At the r2SCAN level, a (100)-oriented Ag$_2$SeSnTe$_2$ surface [Cmc2$_1$, #36] shows an E$_{surf}$ of 0.1 J/m2.

According to r²SCAN with the coupling to phonons, the Mo-Ga compound MoGa$_{12}$ [Im$\bar{3}$m, #229] has a Sommerfeld constant from r2SCAN with any spin-orbit coupling correction included of 4.62 mJ/(mol K²).